{"formula": "Y2Au2Sn", "sg": "P42/mnm", "case": "neutral Y vacancy (site 2 of 2), 40-atom cell, from the pure elements", "xc": "PBEsol", "remark": "doubtful: this method may have relaxed the cell to another structure than the given one", "formation energy E_f [eV]": 3.18}
{"formula": "AgPdSc₂", "sg": "Fm3̄m", "case": "neutral Pd-site vacancy (V(Pd)), 32 atoms per supercell, pure elements as reference", "xc": "MS-B86bl", "remark": "doubtful: it includes the strain energy of another functional's geometry", "formation energy E_f [eV]": 2.55}